| crystal | symmetry | system | theory | remark | interstitial P–vacancy binding energy without zero-point correction (positive = attractive) [eV] | Eb(P–vacancy) for interstitial P (positive = bound, incl. r²SCAN ZPE) [eV] |
|---|---|---|---|---|---|---|
| Pd | #225 | vacancy-trapped phosphorus, P next to 8 Pd | r2SCAN+rVV10 on rescaled r2SCAN geometries | not checked against measurements; run without spin, though r2SCAN would give the crystal moments | 1.15 | 1.20 |
| WC | P-6m2 | P trapped at a vacancy of C, P next to 6 W and 8 C | PBEsol on rescaled r2SCAN geometries | not checked against measurements; the small cell strains the interstitial, raising its energy | 7.41 | 7.41 |
| Ni3Si | #221 | bound P–vacancy pair, with the vacancy on the Ni site,, P next to 11 Ni and 1 Si, one Si atom moved from its own site to a site of Ni | PBEsol on rescaled r2SCAN geometries | not checked against measurements; the small cell strains the interstitial, raising its energy | 4.28 | 4.31 |
| TiSi | #62 | bound P–vacancy pair, with the vacancy on the Si site,, P next to 2 Si and 7 Ti | PBEsol on rescaled r2SCAN geometries | not checked against measurements | 6.18 | 6.19 |